First-principles data

barium cobalt nitride (BaCoN$_3$) (space group C2/m), at T = 300 K by r²SCAN -> κ$_{lat}$ 1.9 W/(m·K), lattice thermal conductivity κ$_l$ in the absence of isotopic disorder 1.9 W/(m·K), κ$_{ph}$ with boundary scattering for 100 nm grains 1.4 W/(m·K), phonon thermal diffusivity 1.1 mm²/s, heat-capacity-weighted anharmonic linewidth-to-frequency ratio in percent 3.3